Simulation summary

Formula & Space group & Method & Density of states within about 0.2 eV of the Fermi level [states/eV per atom] \\
\hline
Zn$_4$AuAgZr$_2$ & Amm2, #38 & r²SCAN+SOC & 0.446 \\